Calculated properties

CmIr₂ (Fd-3m, no. 227); r²SCAN; formation energy E_f calculated with spin–orbit coupling (SOC) -0.796 eV per atom; N(E_F) with SOC 0.65 per eV per atom
AgIrF5 (C2/c); r²SCAN; minimum iridium–fluorine bond distance d_min 1.91 Å; minimum silver–fluorine bond distance d_min 2.31 Å
Rb3Cr2SnBr9 (P-3m1); r2SCAN+U+rVV10; N(E_F) with SOC 0.09 per eV per atom
ZnIn₆Sn (C2/m, no. 12); r²SCAN; bare Drude plasma energy 8.53 eV; minimum unscreened ħω_p over polarizations 8.30 eV; energy of the lowest-lying plasmon 11.38 eV; negative of the ratio of the real to the imaginary part of the permittivity at 633 nm 2.1; total solar absorptance of an opaque surface 11 %; daylight transmittance of a 10 nm film 13 %